Bi3MnSe6 (space group P21/m) was studied in r²SCAN+rVV10, where its mean atomic volume equals 27.3 Å³ per atom.